compound	space group	case	method	computed energy gap [eV]	experiment
ordered GaP0.5As0.5	Pm, #6	-1.2% (010) biaxial strain	LDA	1.03	unstrained GaP0.5As0.5 (alloy, F-43m): band gap = 2.05 eV